CsTe3TmZn in Cmcm, orthorhombic, v(Cs) center, in the growth that favours it most
functional: r2SCAN+rVV10 with HSE06 band edges
defect formation energy at mid-gap: 0.03 eV